First-principles data

Task: estimate the PBEsol result for In3AlN3Sb (space group #25).
Answer: average volume per atom 17.8 Å3/atom

Q: What does PBEsol give for ZnPSe (space group #31) (remark: without LO-TO splitting)?
A: The highest optical phonon frequency at Γ is 406 cm^-1.